DFT results

When one Kr atom in amorphous Al2SiO5 (at one cell's bottleneck, in a ring of 3 Al, 4 Si and 7 O atoms, centred 0.95 Å from the nearest atom of the undisturbed glass, closest contact Kr to Al 2.56 Å) is calculated with rev-vdW-DF2 on r2SCAN+rVV10 geometries (remark: not checked against measurements; a learned potential made the glass; bonds of the glass change), the barrier to permeation (highest point of the easiest path through the glass, relative to the free gas) is 3.65 eV and the barrier to diffusion (highest point of the easiest path through the glass, relative to the lowest site) is 3.77 eV.
We ran PBE0-D3(BJ) on r2SCAN+rVV10 geometries on one HF molecule in amorphous Si40O70 cell representing SiOₓ at x = 1.75 (at one cell's bottleneck, centred 2.72 Å from the nearest atom of the undisturbed glass, closest contact H to O 2.05 Å) (remark: not checked against measurements; the glass is a bond-switching model) and found that its barrier to permeation (highest point of the easiest path through the glass, relative to the free gas) is -0.15 eV and its barrier to diffusion (highest point of the easiest path through the glass, relative to the lowest site) is 0.39 eV.
When one Kr atom in Y2Si2O7 in the amorphous state (at one cell's bottleneck, in a ring of 4 Y, 3 Si and 7 O atoms, centred 0.24 Å from the nearest atom of the undisturbed glass, closest contact Kr to O 2.57 Å) is calculated with r2SCAN+rVV10 (remark: not checked against measurements; a learned potential made the glass; bonds of the glass change; a lower path may be missing), the barrier to permeation (highest point of the easiest path through the glass, relative to the free gas) is 4.51 eV, the barrier to diffusion (highest point of the easiest path through the glass, relative to the lowest site) is 3.94 eV and the zero-point correction to the barrier to permeation is 0.02 eV.
We ran r2SCAN on r2SCAN+rVV10 geometries on one Kr atom in Nb2O5 in the amorphous state (remark: not checked against measurements; a learned potential made the glass; in some cells one of the path's saddles is unconfirmed, so the barrier may be too low, or the gas only turns or shifts at the saddle) and found that its barrier to permeation (highest point of the easiest path through the glass, relative to the free gas, median over 5 cells) is 3.14 eV and its barrier to diffusion (highest point of the easiest path through the glass, relative to the lowest site, median over 5 cells) is 2.47 eV.
We ran r2SCAN on r2SCAN+rVV10 geometries on one N2 molecule in GeS2 in the amorphous state (remark: not checked against measurements; a learned potential made the glass; in some cells the top is approximate, as no saddle converged, or one of the path's saddles is unconfirmed, so the barrier may be too low, or the energy may include a settling of the glass) and found that its barrier to permeation (highest point of the easiest path through the glass, relative to the free gas, median over 5 cells) is 0.73 eV and its barrier to diffusion (highest point of the easiest path through the glass, relative to the lowest site, median over 5 cells) is 0.73 eV.
We ran PBE0-D3(BJ) on r2SCAN+rVV10 geometries on one H2 molecule in Hf2Si2O5N2 in the amorphous state (at one cell's bottleneck, in a ring of 3 Hf, 4 Si, 3 N and 4 O atoms, centred 1.86 Å from the nearest atom of the undisturbed glass, closest contact H to O 2.13 Å) (remark: not checked against measurements; a learned potential made the glass) and found that its barrier to permeation (highest point of the easiest path through the glass, relative to the free gas) is 0.68 eV and its barrier to diffusion (highest point of the easiest path through the glass, relative to the lowest site) is 0.81 eV.
We ran PBE0-D3(BJ) on r2SCAN+rVV10 geometries on one H2O molecule in borosilicate glass (BSG) with 4 B atoms per 15 Si atoms (Si30B8O72 cell) (at one cell's bottleneck, in a ring of 8 Si, 2 B and 10 O atoms, centred 2.21 Å from the nearest atom of the undisturbed glass, closest contact H to O 1.86 Å) (remark: not checked against measurements; the glass is a bond-switching model; a lower path may be missing) and found that its barrier to permeation (highest point of the easiest path through the glass, relative to the free gas) is 0.50 eV and its barrier to diffusion (highest point of the easiest path through the glass, relative to the lowest site) is 1.00 eV.
When one Ne atom in LaAlO3 in the amorphous state (at one cell's bottleneck, in a ring of 1 Al, 3 La and 4 O atoms, centred 1.68 Å from the nearest atom of the undisturbed glass, closest contact Ne to O 2.40 Å) is calculated with PBE0-D3(BJ) on r2SCAN+rVV10 geometries (remark: not checked against measurements; a learned potential made the glass; bonds of the glass change), the barrier to permeation (highest point of the easiest path through the glass, relative to the free gas) is 1.71 eV.
When one triplet O2 molecule in amorphous Si44O66 cell representing SiOₓ at x = 1.5 (at one cell's bottleneck, in a ring of 6 Si and 6 O atoms, centred 1.99 Å from the nearest atom of the undisturbed glass, closest contact O to O 2.37 Å) is calculated with r2SCAN on r2SCAN+rVV10 geometries (remark: not checked against measurements; the glass is a bond-switching model; the search can miss sites where the gas takes an electron or reacts), the barrier to permeation (highest point of the easiest path through the glass, relative to the free gas) is 1.33 eV and the barrier to diffusion (highest point of the easiest path through the glass, relative to the lowest site) is 1.41 eV.
When one triplet O2 molecule in Ga2O3 in the amorphous state (at one cell's bottleneck, in a ring of 5 Ga and 5 O atoms, centred 1.66 Å from the nearest atom of the undisturbed glass, closest contact O to Ga 2.28 Å) is calculated with r2SCAN+rVV10 (remark: not checked against measurements; a learned potential made the glass; bonds of the glass change; the search can miss sites where the gas takes an electron or reacts; a lower path may be missing), the barrier to permeation (highest point of the easiest path through the glass, relative to the free gas) is 2.92 eV, the barrier to diffusion (highest point of the easiest path through the glass, relative to the lowest site) is 2.36 eV and the zero-point correction to the barrier to permeation is 0.05 eV.
We ran r2SCAN+rVV10 on one CO2 molecule in As2Se3 in the amorphous state (at one cell's bottleneck, centred 1.62 Å from the nearest atom of the undisturbed glass, closest contact O to Se 3.04 Å) (remark: not checked against measurements; a learned potential made the glass) and found that its barrier to permeation (highest point of the easiest path through the glass, relative to the free gas) is 0.36 eV, its barrier to diffusion (highest point of the easiest path through the glass, relative to the lowest site) is 0.77 eV and its zero-point correction to the barrier to permeation is 0.02 eV.
When one triplet O2 molecule in SnO2 in the amorphous state (at one cell's bottleneck, in a ring of 5 Sn and 5 O atoms, centred 1.64 Å from the nearest atom of the undisturbed glass, closest contact O to O 2.04 Å) is calculated with rev-vdW-DF2 on r2SCAN+rVV10 geometries (remark: not checked against measurements; a learned potential made the glass; the search can miss sites where the gas takes an electron or reacts; the gas is partly an ion, which semilocal DFT favours; some of the gas's spin passes to the glass; a lower path may be missing), the barrier to permeation (highest point of the easiest path through the glass, relative to the free gas) is 3.69 eV and the barrier to diffusion (highest point of the easiest path through the glass, relative to the lowest site) is 2.31 eV.
When one NH3 molecule in TiSi2O6 in the amorphous state (at one cell's bottleneck, in a ring of 3 Ti, 6 Si and 9 O atoms, centred 2.25 Å from the nearest atom of the undisturbed glass, closest contact H to O 1.79 Å) is calculated with r2SCAN+rVV10 (remark: not checked against measurements; a learned potential made the glass; bonds of the glass change; counted from a lower form of the glass; a lower path may be missing), the barrier to permeation (highest point of the easiest path through the glass, relative to the free gas) is 0.32 eV, the barrier to diffusion (highest point of the easiest path through the glass, relative to the lowest site) is 1.70 eV and the zero-point correction to the barrier to permeation is 0.12 eV.
We ran rev-vdW-DF2 on r2SCAN+rVV10 geometries on one Kr atom in amorphous Zr2Al2O7 (at one cell's bottleneck, centred 1.01 Å from the nearest atom of the undisturbed glass, closest contact Kr to O 2.64 Å) (remark: not checked against measurements; a learned potential made the glass; bonds of the glass change; the gas only turns or shifts at the saddle; the barrier is only a lower bound for its path; a lower path may be missing) and found that its barrier to permeation (highest point of the easiest path through the glass, relative to the free gas) is 6.34 eV and its barrier to diffusion (highest point of the easiest path through the glass, relative to the lowest site) is 4.45 eV.
We ran PBE0-D3(BJ) on r2SCAN+rVV10 geometries on one Ne atom in Sc2O3 in the amorphous state (at one cell's bottleneck, centred 2.14 Å from the nearest atom of the undisturbed glass, closest contact Ne to Sc 2.31 Å) (remark: not checked against measurements; a learned potential made the glass; bonds of the glass change; the gas only turns or shifts at the saddle) and found that its barrier to permeation (highest point of the easiest path through the glass, relative to the free gas) is 2.70 eV and its barrier to diffusion (highest point of the easiest path through the glass, relative to the lowest site) is 1.40 eV.
We ran rev-vdW-DF2 on r2SCAN+rVV10 geometries on one N2 molecule in ZrSiO4 in the amorphous state (remark: not checked against measurements; a learned potential made the glass; in some cells what the saddle joins is unconfirmed, or the barrier is only a lower bound for its path) and found that its barrier to permeation (highest point of the easiest path through the glass, relative to the free gas, median over 5 cells) is 2.32 eV and its barrier to diffusion (highest point of the easiest path through the glass, relative to the lowest site, median over 5 cells) is 2.18 eV.